DFT results

PBEsol on HSE06 geometries gives the complex formed by an iron substitutional on gallium and a fluorine substitutional on nitrogen in hexagonal gallium(III) nitride (charge +1, spin 2, about Cs symmetry, nucleus: Ga with 4 N at 1.92 to 1.96 Å, 3.21 Å from the atom with the most spin, mean of 2 alike) a quadrupole coupling eQVzz/h of ⁶⁹Ga of 5.16 MHz and a net spin on the atom (in its Voronoi cell) of 0.012 electrons.